1. gas-phase dissociative ionization e⁻ + tfac → CH3C(O)CHCCF3 + O⁺ + 2 e⁻, parent molecule: the neutral radical of the trifluoroacetylacetonato ligand: PBE0-D3(BJ)//ωB97X-D3(BJ) (remark: not checked against measurements) thermochemical threshold E$_{th}$(0 K) 19.27 eV
2. gas-phase DEA pathway of AgCl(C$_{2}$H$_{4}$) with AgCl⁻ as the ionic fragment and C$_{2}$H$_{4}$ as the neutral fragment: r2SCAN-D4//ωB97X-D3(BJ) (remark: not checked against measurements) thermochemical threshold E$_{th}$(0 K) -0.33 eV